Calculated properties

| crystal | space group | system | method | remark | result |
|---|---|---|---|---|---|
| NaAgAl₂S₂Te₂ | No. 5 | - | HSE | - | calculated E_g^dir 2.799 eV |
| Zr₅Mo | No. 65 | - | PET-MAD-S 1.6 (machine-learned potential) | without LO-TO splitting | top zone-centre optical mode 185 cm-1 |
| YScTi | No. 107 | using the YScZr cell parameters | rVV10 | - | density of states within about 0.2 eV of the Fermi energy 1.832 states/eV per atom; average Fermi velocity 1.920 10⁵ m/s |
| WRu₂Ir | No. 63 | - | MACE-MPA-0 (machine-learned potential) | - | Hill-averaged shear modulus G_H 201.7 GPa; Young's modulus (Voigt–Reuss–Hill average) 515.6 GPa; Poisson's ratio (Voigt–Reuss–Hill average) 0.278; longitudinal sound speed in the polycrystalline material 6.309 km s⁻¹; polycrystalline shear wave velocity 3.500 km s⁻¹; θ_D from the mean sound velocity 475.2 K |
| Cu3AgBr4Cl4 | C2/m | - | OFR2 | doubtful: it includes the strain energy of another functional's geometry | formation enthalpy -0.54 eV/atom |
| MgAu₂Zn | No. 123 | - | GGA-PBEsol | - | θ_D from the mean sound velocity 204.3 K |
| SnPb₆Si | No. 156 | - | HSEsol | - | calculated energy band gap 0.00 eV |
| La₂PdCuGe₂ | No. 187 | +1.6% [11̄00] uniaxial strain | r²SCAN | without LO-TO splitting | top zone-centre optical mode 222 cm-1 |
| SrWO3 | Pm-3m | - | GGA-PBEsol | - | mean atomic volume 12.4 A^3/atom |
| ScGaAl₂N₄ | No. 156 | - | MACE-MPA-0 (machine-learned potential) | - | bulk modulus 164 GPa |
| MgCd₃Te₄ | No. 156 | - | DFT-LDA | - | calculated E_g^dir 0.740 eV |
| MgHg₂ZnSe₄ | No. 160 | - | GGA-PBEsol | - | bulk modulus 52 GPa |